First-principles data

monoclinic zirconia, F_O-Ga_Zr, charge -1, spin 1/2, on the O site with 3 Zr at a mean 2.09 Å, about C1 symmetry, nucleus: O with 1 Ga at 2.04 Å and 3 Zr at 2.13 to 2.25 Å, 2.04 Å from the atom with the most spin | HSE06 hybrid DFT (remark: this charge is never the stable one) | ¹⁷O Fermi contact term: -52.1 MHz | axial component of the ¹⁷O hyperfine tensor, (A∥ − A_iso)/2: -3.87 MHz | ¹⁷O quadrupolar coupling constant CQ: -2.08 MHz | EFG asymmetry (Vxx − Vyy)/Vzz: 0.24 | spin-up minus spin-down electron count in the atom's Voronoi cell: 0.036 electrons | s-orbital spin population in the atom's PAW sphere: 0.006 electrons
MgO in Fm-3m, Li on Mg's site next to a vacancy of Mg, charge -1, spin 1, about C2v symmetry, nucleus: O with 5 Mg at 2.02 to 2.07 Å, 3.06 Å from the atom with the most spin, mean of 2 alike | HSE06 hybrid DFT | ¹⁷O Fermi contact term: -4.13 MHz | axial component of the ¹⁷O hyperfine tensor, (A∥ − A_iso)/2: -4.79 MHz | ¹⁷O quadrupolar coupling constant CQ: 0.84 MHz | EFG asymmetry (Vxx − Vyy)/Vzz: 0.73 | spin-up minus spin-down electron count in the atom's Voronoi cell: 0.062 electrons | s-orbital spin population in the atom's PAW sphere: 0.002 electrons
ordered Hf0.5Zr0.5O2 in #7, La_Zr-Ti_Hf, polar orthorhombic phase, Hf and Zr in alternate (001) planes, charge -2, spin 1/2, about C1 symmetry, nucleus: O with 1 Ti at 2.10 Å, 2 Zr at 2.13 to 2.26 Å and 1 Hf at 2.21 Å, 2.1 Å from the atom with the most spin | r2SCAN on HSE06 geometries (remark: in a test radical the isotropic part was over 25% off the all-electron value) | ¹⁷O Fermi contact term: 0.48 MHz | axial component of the ¹⁷O hyperfine tensor, (A∥ − A_iso)/2: -1.52 MHz
theta-Al2O3 in C2/m, Hf on Al's site next to a vacancy of Al, charge 0, spin 1, on the Al site with 4 O at a mean 1.77 Å and the Al site with 4 O at a mean 1.77 Å, about Cs symmetry, nucleus: O with 3 Al at 1.76 to 1.88 Å, 2.67 Å from the atom with the most spin, mean of 2 alike | DD-PBE0 on HSE06 geometries (remark: the ground state is unsure) | ¹⁷O Fermi contact term: -1.03 MHz | axial component of the ¹⁷O hyperfine tensor, (A∥ − A_iso)/2: -1.83 MHz | ¹⁷O quadrupolar coupling constant CQ: 2.81 MHz | spin-up minus spin-down electron count in the atom's Voronoi cell: 0.017 electrons
tetragonal rutile tin dioxide, F_O-Ga_Sn, charge +1, spin 1/2, about Cs symmetry, nucleus: O with 1 Ga at 1.97 Å and 2 Sn at 2.09 to 2.10 Å, 2.77 Å from the atom with the most spin, mean of 2 alike | DD-PBE0 on HSE06 geometries | ¹⁷O Fermi contact term: -4.11 MHz | axial component of the ¹⁷O hyperfine tensor, (A∥ − A_iso)/2: -5.48 MHz | ¹⁷O quadrupolar coupling constant CQ: 6.57 MHz | spin-up minus spin-down electron count in the atom's Voronoi cell: 0.029 electrons
monoclinic HfO2 in P21/c, W on Hf's site next to Zr on Hf's site, charge 0, spin 1, about C1 symmetry, nucleus: O with 1 Zr at 2.04 Å, 1 W at 2.05 Å and 1 Hf at 2.11 Å, 2.05 Å from the atom with the most spin | HSE06 hybrid DFT | ¹⁷O Fermi contact term: 2.38 MHz | axial component of the ¹⁷O hyperfine tensor, (A∥ − A_iso)/2: -2.87 MHz | ¹⁷O quadrupolar coupling constant CQ: -2.86 MHz | EFG asymmetry (Vxx − Vyy)/Vzz: 0.26 | spin-up minus spin-down electron count in the atom's Voronoi cell: 0.084 electrons | s-orbital spin population in the atom's PAW sphere: -0.001 electrons
α-quartz silica, S_O-Cu_i, charge 0, spin 1/2, about C1 symmetry, nucleus: O with 2 Si at 1.61 to 1.63 Å, 3.4 Å from the atom with the most spin | r2SCAN on HSE06 geometries (remark: this charge is never the stable one; in a test radical the isotropic part was over 25% off the all-electron value) | ¹⁷O Fermi contact term: -10.3 MHz | axial component of the ¹⁷O hyperfine tensor, (A∥ − A_iso)/2: -2.64 MHz
zircon-type hafnium silicate, P_Si-P_Si, charge -1, spin 1/2, about C1 symmetry, nucleus: O with 1 P at 1.72 Å and 2 Hf at 2.11 to 2.12 Å, 1.72 Å from the atom with the most spin, the higher in isotropic coupling's size of 2 such | HSE06 hybrid DFT (remark: this charge is never the stable one) | ¹⁷O Fermi contact term: -105 MHz | axial component of the ¹⁷O hyperfine tensor, (A∥ − A_iso)/2: -17.2 MHz | ¹⁷O quadrupolar coupling constant CQ: -3.87 MHz | EFG asymmetry (Vxx − Vyy)/Vzz: 0.75 | spin-up minus spin-down electron count in the atom's Voronoi cell: 0.114 electrons | s-orbital spin population in the atom's PAW sphere: 0.012 electrons
monoclinic gallium oxide, Fe_Ga-Sn_Ga, charge +1, spin 5/2, on the Ga site with 6 O at a mean 2.00 Å and the Ga site with 6 O at a mean 2.00 Å, about C1 symmetry, nucleus: O with 2 Ga at 1.84 to 1.94 Å and 1 Fe at 1.96 Å, 1.96 Å from the atom with the most spin | PBEsol on HSE06 geometries | ¹⁷O Fermi contact term: -12.9 MHz | axial component of the ¹⁷O hyperfine tensor, (A∥ − A_iso)/2: -2.13 MHz | ¹⁷O quadrupolar coupling constant CQ: 4.11 MHz | spin-up minus spin-down electron count in the atom's Voronoi cell: 0.178 electrons